First-principles data

Calculations on CF₂ adsorbed on the clean m-HfO₂(-111) surface (coverage 0.76 per nm², reacted: split into CF (on Hf and O) and F (on Hf), 1 C-F bond opened) with ωB97M-V//r2SCAN+rVV10 (remark: not checked against measurements; other products may be lower) yield an energy of reactive adsorption from the gas phase, negative for exothermic adsorption of -3.25 eV. With GGA-PBEsol, we obtain for the polar Pca2₁ phase of ZrO₂ with 3.12 cat.% Y and 3.12 cat.% Nb (zero stress, one Zr₃₀YNbO₆₄ special quasirandom structure (SQS)) (remark: not checked against measurements) an a-axis lattice constant of 5.260 Å, a lattice parameter b of 5.054 Å and a c lattice parameter of 5.075 Å.